Ag4SbSe4Br (space group #82) | HSE06 | theoretical smallest valence-to-conduction band separation at the same k-point 1.35 eV
KRb2Ge3Cl9 (space group #158) | HSE06 | theoretical smallest valence-to-conduction band separation at the same k-point 4.02 eV
Li3PO2S2 (space group Pbca) | HSE06 | theoretical smallest valence-to-conduction band separation at the same k-point 4.98 eV
CdKSb (space group #129) | HSE06 | theoretical smallest valence-to-conduction band separation at the same k-point 0.37 eV
cotunnite (PbCl2), no spin | r2SCAN | theoretical smallest valence-to-conduction band separation at the same k-point 4.43 eV; vs experimental value: PbCl2 (orthorhombic, Pnma): band gap 4.88 eV (298 K)
AlSbSe3 (space group #36) | r²SCAN+rVV10 | theoretical smallest valence-to-conduction band separation at the same k-point 1.77 eV
LiSrAs (space group P63/mmc) | HSE06 | theoretical smallest valence-to-conduction band separation at the same k-point 1.95 eV
ScSI (space group #59) | HSE06 | theoretical smallest valence-to-conduction band separation at the same k-point 2.79 eV
rhombohedral CuI (space group #166) | HSE06 | theoretical smallest valence-to-conduction band separation at the same k-point 2.97 eV; vs experimental value: CuI (F-43m): band gap 3.0 eV (approximate)
CuNa2KO2 (space group #107) | HSE06 | theoretical smallest valence-to-conduction band separation at the same k-point 3.72 eV
Y2O2S (space group #71) | HSE06 | theoretical smallest valence-to-conduction band separation at the same k-point 4.48 eV
NiK2S2 (space group #72) | HSE06 | theoretical smallest valence-to-conduction band separation at the same k-point 2.60 eV